Computed values

According to harmonic transition-state theory on rev-vdW-DF2, the reaction MoCp(CO)(NO)* → Mo(CO)(NO)* + (Cp)* on Mo(321) (remark: this method missed its lab check on barriers; the barrier may be too low, as DFT didn't follow the whole path; the saddle is mainly another motion than the bond's breaking) has a log10 of the forward rate constant in s⁻¹ (200 °C) of 11.9, a log10 of the forward rate constant in s⁻¹ (300 °C) of 12.1, a log10 of the forward rate constant in s⁻¹ (400 °C) of 12.2 and a log10 of the backward rate constant in s⁻¹ (300 °C, per site at unit coverages) of 6.4.

According to r2SCAN, BaPdSb2 in Cmcm (r2SCAN structure, axes a < c < b) (remark: without dispersion, so weakly bound layers or chains may lie too far apart) has a ballistic conductance per area (across the (001) plane) of 0.329 ×10¹⁵ S/m², a ballistic conductance per area (across the (100) plane) of 0.269 ×10¹⁵ S/m², a ballistic conductance per area (across the (010) plane) of 0.141 ×10¹⁵ S/m², a ballistic conductance per area (across the (110) plane) of 0.264 ×10¹⁵ S/m², a ballistic conductance per area (across the (101) plane) of 0.317 ×10¹⁵ S/m² and a ballistic conductance per area (across the (011) plane) of 0.322 ×10¹⁵ S/m².

According to PBEsol + non-self-consistent spin-orbit coupling on rescaled r2SCAN geometries, a substrate-free layer, 1.82 nm thick, parallel to the (110) plane of WSi2 in I4/mmm (8 ML, T = 300 K, I ∥ [1-1-1]) (remark: not checked against measurements) has a ballistic conductance per width (Fermi level shifted by -0.2 eV) of 9.35 G₀/nm, a ballistic conductance per width (Fermi level shifted by -0.1 eV) of 7.80 G₀/nm, a ballistic conductance per width (Fermi level shifted by +0.1 eV) of 7.07 G₀/nm and a ballistic conductance per width (Fermi level shifted by +0.2 eV) of 6.53 G₀/nm.

According to r2SCAN, an O atom (bonded to 1 In and 3 Zn at 1.95 to 2.22 Å) in amorphous In-Zn-O with In:Zn = 1:2 (quenched sample no. 1, free of defects) (remark: such values missed their lab check; a learned potential made the glass) has a quadrupole coupling C_Q of ¹⁷O of 2.10 MHz and a field-gradient asymmetry η of 0.26.

At the PBEsol level, the band of the antisymmetric Si-Cl stretch of Cl bonded to Si (2 modes per cell) at the reacting site after the step SiHCl3(g) → SiCl3* + H* (at the two atoms of one dimer (bare Si and bare Si)) on clean, 2×1-reconstructed (001) face of silicon (lateral cell size 2.4 nm²) (remark: not checked against measurements; the product may have lower forms) shows an infrared intensity (per cell, field normal to the surface) of 36 km/mol.

At the B3LYP-D4/C-PCM level, the first intermediate in the aqueous cleavage of the Si-O bond of SiF3-OB(OH)3⁻ (a cluster model of borosilicate glass) by water (3 further explicit waters, in pure water, associative path; at this point: adduct) shows a Si-O distance (bond to the leaving group) of 1.599 Å.

According to rev-vdW-DF2, Ru(10-11) with adsorbed CH3N has a net Bader charge on the adsorbate of -0.55 e, a work function change on adsorption (one adsorbate per 0.93 nm²) of -0.49 eV and a highest harmonic wavenumber of the adsorbate of 2989 cm-1.

According to PBEsol, polar orthorhombic ZrO2 with Ti substituting for 6.25% of the cations (+3% biaxial strain relative to the polar phase's (001) plane, lowest-energy orientation for this phase, one Zr30Ti2O64 SQS cell) (remark: not checked against measurements) has an energy relative to the polar Pca21 film of -17.1 meV per formula unit.

According to r2SCAN, the Σ19 (331)[1-10] symmetric tilt grain boundary in bcc Ta (remark: may depend on the cell's size) has a shortest Ta-Ta distance of 2.62 Å.

At the r2SCAN+rVV10 + harmonic transition-state theory on rescaled r2SCAN geometries and vibrations level, N migration by the interstitial mechanism in Ni3Si in Pm-3m (remark: not checked against measurements; reaching this path from the most stable site may cost more) shows a log10 of the diffusivity in m²/s (100 °C) of -21.7, a log10 of the diffusivity in m²/s (400 °C) of -14.5, a log10 of the diffusivity in m²/s (800 °C) of -11.2, an activation energy of diffusion (Arrhenius slope at 400 °C) of 1.20 eV and a log10 of the diffusion prefactor D0 in m²/s (400 °C) of -5.5.

According to r2SCAN+rVV10, the reaction O-[C6H11]* + HfCl4 → O-HfCl3* + [C6H11]Cl at a full inhibitor layer of 3-hexyne (bound by hexyne + H* → C6H11*; 2.5 per nm²), less one molecule per cell, on amorphous HfO2 surface with an OH density of 6.7 nm⁻² (lateral cell area: 1.19 nm²) (remark: one patch of a glass that a learned potential made) has a Bader charge of the reacting O atom at the transition state of -1.24 e, a Bader charge of the reacting C atom at the transition state of -0.43 e, a Bader charge of the reacting Hf atom at the transition state of 2.56 e and a Bader charge of the reacting Cl atom at the transition state of -0.67 e.

According to BEEF-vdW on rescaled rev-vdW-DF2 geometries, a single Al_Rh defect on a site 4.5 Å under the stepped (211) surface of Rh (remark: the same calculation in rev-vdW-DF2 missed its lab check on pure metals) has a substitution energy (Al taken from solid Al, Rh returned to solid Rh) of -1.71 eV.

According to PBE0-D3(BJ)/SMD//B3LYP-D4, the aqueous cleavage of the Si-O bond of SiF3-OSiH3 (a cluster model of SiO2) by water (helped by NH4⁺) (extra explicit waters: 3, etchant: 1 M, mechanism: associative) (remark: this method missed its lab check) has a Gibbs energy barrier at 25 °C (largest rise from the reactants or any minimum reached first) of 44.8 kJ/mol and a log10 of the Eyring rate per bond in s⁻¹ (25 °C, 1 mol/L of etchant) of 4.9.

At the HISS level, a dangling bond on twofold Si-coordinated N with H added near the Si2N2O/Si(001) interface (0.4 Å into the a-Si2N2O from interface 1) (remark: one site in one model; one charge is only metastable; a lower structure may be missing; its depth differs with its charge; the same calculation in HSE06 missed its lab check) shows a transition level above valence band of Si (+2/0) of -0.12 eV.

According to rev-vdW-DF2, SiH3SiHSiH3 adsorbed on Ru/Si-terminated CsCl-type RuSi(110) precovered with 1.2 dmbd per nm² (1.7 nm² cell, dmbd: 2,3-dimethylbutadiene) (remark: this method missed its lab check on clean surfaces; a bond is so stretched that an adsorbate may be little more than its pieces; an adsorbed state may be short-lived; the clean surface's cell may differ in width) has a change in adsorption energy from the clean surface (positive if weaker) of 0.46 eV.

At the r2SCAN level, an O atom (bonded to 2 In and 1 Ga; to 3 In and 1 Ga without the defect; 2.14 Å from the defect) at interstitial H (charge +1; as a hydroxyl; nearest metals In at 2.6 Å, In at 2.7 Å, In at 2.7 Å, In at 3.0 Å and Ga at 3.0 Å) in amorphous In-Ga-O with In:Ga = 1:1 (remark: such values missed their lab check; a learned potential made the glass; includes a lasting rearrangement of the glass) shows a quadrupole coupling C_Q of ¹⁷O of -1.70 MHz and a field-gradient asymmetry η of 0.64.